NaSnP [P3m1]
functional: r2SCAN+rVV10
min. optical phonon freq.: 109 cm^-1
highest zone-centre vibrational frequency including the LO shift: 327 cm^-1
frequency of Na vibrating in phase with its periodic images: 131 cm^-1

monoclinic Bi(TeO$_{3}$)F [P2$_{1}$/c]
functional: r2SCAN+D4
computed bandgap energy: 3.75 eV

rhombohedral SbC$_{2}$H$_{2}$I$_{3}$ [R$\bar{3}$m]
functional: r2SCAN with spin-orbit coupling
E$_{inv}$ (r2SCAN, negative for inverted bands): -1.02 eV

cubic Ta-Re-Al compound TaRe$_{2}$Al [Fm$\bar{3}$m]
functional: r2SCAN meta-GGA
formation energy from the elements: -0.29 eV atom⁻¹

rhombohedral TlGeBr$_{3}$ [R3c]
functional: r2SCAN meta-GGA
formation energy from the elements: -0.75 eV atom⁻¹

rhombohedral K$_{3}$(CO$_{3}$)F [R$\bar{3}$c]
functional: r2SCAN meta-GGA
magnetic moment per atom: 0.00 Bohr magnetons per atom

tetragonal LaSbSe [I4/mmm]
functional: r2SCAN+rVV10
atomic volume: 27.9 Å³ per atom

ThTcBN [P4/nmm]
functional: r2SCAN meta-GGA
mass density: 10.62 g cm⁻³
cohesive energy: 6.80 eV atom⁻¹
DOS at the Fermi level: 0.453 per eV per atom

orthorhombic sodium platinum sulfide (Na$_{2}$PtS$_{2}$) [Cmc2$_{1}$]
functional: r2SCAN+rVV10
computed bandgap energy: 1.41 eV

orthorhombic Pa-Ru-Ga compound Pa$_{3}$Ru$_{6}$Ga$_{5}$ [Immm]
functional: r2SCAN meta-GGA
remark: the magnetic order is undecided
magnetic moment per atom: 0.05 Bohr magnetons per atom

orthorhombic ordered LiI$_{0.5}$Br$_{0.5}$ [Pna2$_{1}$]
functional: r2SCAN+rVV10
maximum thickness-extensional electromechanical coupling k_t²: 5.3 %
highest longitudinal piezoelectric charge constant: 17.0 pC/N
largest e$_{33}$ over all crystal orientations: 0.27 C m⁻²
maximum effective transverse piezoelectric coefficient e$_{31}$,f: 0.27 C m⁻²
largest g$_{33}$ over all crystal orientations: 333.0 mV m/N
(e$_{31}$,f²/ε)_max: 1.5 GPa

rhombohedral ordered BSe$_{0.5}$S$_{0.5}$ [R$\bar{3}$m]
functional: r2SCAN meta-GGA
formation energy from the elements: -0.32 eV atom⁻¹

monoclinic beryllium vanadium oxide (BeV$_{2}$O$_{6}$) [C2]
functional: r2SCAN+rVV10
dn_avg/dP: 25.32 10⁻³ per GPa
highest photoelastic stress coefficient: 33.8 per TPa
maximum acousto-optical figure of merit n⁶p²/(ρv³) for longitudinal sound waves: 23.22 10⁻¹⁵ s³/kg
maximum n⁷p²/(ρv) for Brillouin scattering: 895.8 10⁻⁹ m² s/kg

Ba2Sr2Hg [I4/mmm]
functional: DFT (PBEsol)
mass density: 4.66 g cm⁻³
DOS at the Fermi level: 1.11 per eV per atom

LiScS2 [I41/amd]
functional: HSE06 hybrid DFT
computed bandgap energy: 2.29 eV

monoclinic zirconium triselenide [P2$_{1}$/m]
functional: a calculation of effective masses (r2SCAN on HSE06+D3's structure, without spin-orbit coupling)
hole effective mass in the lightest direction: 0.20 mₑ
maximum eigenvalue of the hole effective-mass tensor: 3.18 mₑ
hole density-of-states effective mass: 1.29 mₑ
separation ΔE between the top valence band and the next lower band at the hole band edge: 0.24 eV
smallest energy separation to the next band among states near the valence band maximum: 0.17 eV